First-principles data

vdW-DF2 run on ethanol vapor adsorbed on unpassivated Ru(10-10), coverage 1.09 per nm², intact finished: d_min(O_ads-Ru_surf) = 2.32 angstrom